First-principles data

Nb3Ru (Pm-3n) by DFT (r2SCAN) -> electrical resistivity at 300 K 28.1 μΩ·cm
AsLaNi (P63/mmc) by DFT-PBEsol -> enthalpy of formation -1.09 eV/atom
B2CSe (I-42d) by DFT-PBEsol (remark: doubtful) -> one-third of the trace of the high-frequency dielectric tensor 8.850, direction-averaged n(0) 2.975
O2Sr (Cmcm) by TPSS (remark: doubtful: it includes the strain energy of another functional's geometry) -> relative energy E_rel (reference: C2/c structure) 28.29 meV/atom